| compound | system | method | remark | result |
|---|---|---|---|---|
| bare (110) face of NiAl | surface Ni atom (bonded to H, 6 Al and 4 Ni; 0.2 Å below the adsorbate-free surface's top heavy atom; one of 2 alike) beside reacted HI (split into I (on Al and Ni) and H (on Ni)), adsorbed at an areal density of 1.08/nm² | RPBE ΔSCF on r2SCAN+rVV10 geometries | its lab check passed, but had no case like this; other products may be lower | EB(Ni 2p3/2) (EF = 0, calibrated to one experimental line) 852.79 eV; Ni 2p3/2 core-level shift with respect to the substrate line -0.08 eV |
| pristine NiSi(010) in the Pnma setting with b as the smallest lattice parameter | surface Ni atom (bonded to 4 Si, and to 2 C of the adsorbate; 0.2 Å above the adsorbate-free surface's top heavy atom) beside intact adsorbed CoCp(CO)2, adsorbed at an areal density of 0.89/nm² | PBEsol ΔSCF on r2SCAN+rVV10 geometries | its lab check passed, but had no case like this; the thin slab distorts; the surface is metastable, as it has a lower form; partly dissociated, with a bond stretched by over 18%; its calibration, in a metal, may not carry over; a bond of the surface opens | EB(Ni 2p3/2) (EF = 0, calibrated to one experimental line) 853.06 eV |